crystal, space group, theory, result
Cr4Zr3NbF24, "Pm, no. 6", r²SCAN+U shifted to the HSE06 gap, "refractive index nb at 589 nm 1.48; n(589 nm) at 35° from the a axis 1.51; refractive index (589 nm, 35° from c) 1.53"
Na2Pb2(CO3)3, "Amm2, no. 38", r2SCAN, mean atoms-in-molecules (AIM) charge on Na 0.91 e; mean atoms-in-molecules (AIM) charge on Pb 1.50 e; mean atoms-in-molecules (AIM) charge on C 2.34 e; mean atoms-in-molecules (AIM) charge on O -1.31 e